Crystal	Symmetry	Case	Method	Electron deformation potential [eV]
CaPo	P63/mmc	temperature: 900, bands: hse06, carriers: electrons, doping: 19	strained cells' levels (r2SCAN, without spin-orbit coupling)	2.8
cinnabar-type mercury selenide	P3_121, no. 152	temperature: 600, bands: hse06, carriers: electrons, doping: 19	strained cells' levels (r2SCAN, without spin-orbit coupling)	1.6
sulvanite-type Cu3NbTe4	-	temperature: 900, bands: hse06, carriers: electrons, doping: 19	strained cells' levels (r2SCAN, without spin-orbit coupling)	1.9
PdSeS	P212121	temperature: 300, bands: hse06, carriers: electrons, doping: 19	strained cells' levels (r2SCAN, without spin-orbit coupling)	2.5
orthorhombic barium cadmium antimonide BaCd2Sb2	Pnma, no. 62	temperature: 600, bands: hse06, carriers: electrons, doping: 19	strained cells' levels (r2SCAN, without spin-orbit coupling)	2.7
rhombohedral bismuth tungsten oxide Bi6WO12	R-3, no. 148	temperature: 900, bands: hse06, carriers: electrons, doping: 19	strained cells' levels (r2SCAN, without spin-orbit coupling)	0.6
triclinic zinc bismuth antimonide Zn8Bi3Sb13	P1, no. 1	temperature: 600, bands: hse06, carriers: electrons, doping: 19	strained cells' levels (r2SCAN, without spin-orbit coupling)	1.5
YScTe2Se2	P21/c	temperature: 600, bands: hse06, carriers: electrons, doping: 19	strained cells' levels (r2SCAN, without spin-orbit coupling)	4.0
tetragonal AuAlSi2As4	I-4, no. 82	temperature: 600, bands: hse06, carriers: electrons, doping: 19	strained cells' levels (r2SCAN, without spin-orbit coupling)	7.0
orthorhombic GaSbTe	Pnma, no. 62	temperature: 600, bands: hse06, carriers: electrons, doping: 19	strained cells' levels (r2SCAN, without spin-orbit coupling)	1.9
cubic Sr3LuBi3 intermetallic	P2_13, no. 198	temperature: 600, bands: hse06, carriers: electrons, doping: 19	strained cells' levels (r2SCAN, without spin-orbit coupling)	1.4
monoclinic ordered RbIn0.5Al0.5Sn2	P2_1, no. 4	temperature: 900, bands: hse06, carriers: electrons, doping: 19	strained cells' levels (r2SCAN, without spin-orbit coupling)	2.3
rhombohedral strontium platinum arsenide Sr3PtAs2	R-3c, no. 167	temperature: 600, bands: hse06, carriers: electrons, doping: 19	strained cells' levels (r2SCAN, without spin-orbit coupling)	1.9
orthorhombic cesium aluminum antimonide CsAlSb4	Pnma, no. 62	temperature: 600, bands: hse06, carriers: electrons, doping: 19	strained cells' levels (r2SCAN, without spin-orbit coupling)	3.8
Mg3ZnSb4	P21	temperature: 300, bands: hse06, carriers: electrons, doping: 19	strained cells' levels (r2SCAN, without spin-orbit coupling)	0.6
orthorhombic InAsSe	Pnma, no. 62	-	strained cells' levels (r2SCAN, without spin-orbit coupling)	3.1